First-principles data

MnPtSe₄ (manganese platinum selenide) (space group P2/m) | r²SCAN+rVV10 | net spin moment: 0.00 μB/atom
MgMn5Cr(PO4)6 (space group P1) | r²SCAN+U | net spin moment: 0.03 μB/atom
La12Co6Ga (space group Im-3) | r2SCAN | net spin moment: 0.04 μB/atom
Ti2VGa3 (space group Immm) | r2SCAN | net spin moment: 0.00 μB/atom
AgCr4SnSe8 (space group F-43m) | r2SCAN | net spin moment: 0.85 μB/atom
Pd₁₄AgGe (palladium silver germanide) (space group Amm2) | r2SCAN | net spin moment: 0.20 μB/atom
intermetallic Ti₃MoCo₂ (space group P4/mmm) | r2SCAN | net spin moment: 0.00 μB/atom
LaGdH2I4 (space group P-6m2) | r²SCAN+rVV10 | net spin moment: 0.00 μB/atom
MgNi6In6 (space group Immm) | r2SCAN | net spin moment: 0.07 μB/atom
CuCo₂Cl₆ (copper cobalt chloride) (space group C2/c) | r²SCAN+U+rVV10 | net spin moment: 0.00 μB/atom
K₄ScPu₃S₈ (potassium scandium plutonium sulfide) (space group R-3m) | r²SCAN+rVV10 | net spin moment: 0.94 μB/atom
intermetallic Cr₆RuRh₅ (space group Immm) | r2SCAN | net spin moment: 0.00 μB/atom
BaY₂MnS₅ (barium yttrium manganese sulfide) (space group I4/mcm) | r2SCAN | net spin moment: 0.00 μB/atom
HgPuSnCl₆ (mercury plutonium tin chloride) (space group P312) | r²SCAN+rVV10 | net spin moment: 0.00 μB/atom
CeEuF6 (space group Amm2) | r2SCAN | net spin moment: 0.88 μB/atom
Br5 Np2 O2 (space group C2/m) | r²SCAN+U | net spin moment: 0.56 μB/atom
Li₂ScPaS₄ (lithium scandium protactinium sulfide) (space group P2/m) | r2SCAN | net spin moment: 0.00 μB/atom
CoPd₂Se₄ (cobalt palladium selenide) (space group C2/m) | r2SCAN | net spin moment: 0.12 μB/atom
Ce₃W₂N₆ (cerium tungsten nitride) (space group I4/mmm) | r2SCAN | net spin moment: 0.00 μB/atom
La3Zn2Ge3 (space group Cmcm) | r2SCAN | net spin moment: 0.11 μB/atom
G-phase Sc₆Ni₁₆Ge₇ | r2SCAN | net spin moment: 0.03 μB/atom
EuPt2(SO4)4 (space group C2/m) | r2SCAN | net spin moment: 0.22 μB/atom
ScHfCo2 (space group P4/mmm) | r2SCAN | net spin moment: 0.29 μB/atom
Ag1 F2 O2 (space group C2/m) | r²SCAN+rVV10 | net spin moment: 0.00 μB/atom
Sr₆NbO₈ (strontium niobium oxide) (space group Fm-3m) | r2SCAN | net spin moment: 0.00 μB/atom
Ca1 Cr1 La1 O6 Ti1 (space group Pc) | r²SCAN+U | net spin moment: 0.00 μB/atom
intermetallic YSc₃Ru₂ (space group P4/mmm) | r2SCAN | net spin moment: 0.03 μB/atom
NiMnPdS₄ (nickel manganese palladium sulfide) (space group Imma) | r2SCAN | net spin moment: 0.34 μB/atom
MnCr₂SnO₆ (manganese chromium tin oxide) (space group R3) | r²SCAN+U | net spin moment: 0.10 μB/atom
LaCu2In (space group Pmma) | r2SCAN | net spin moment: 0.04 μB/atom
K₂MnV₂O₇ (potassium manganese vanadium oxide) (space group P-42₁m) | r²SCAN+U | net spin moment: 0.00 μB/atom
Ba1 Eu1 K1 O6 W1 (space group F-43m) | r2SCAN | net spin moment: 0.60 μB/atom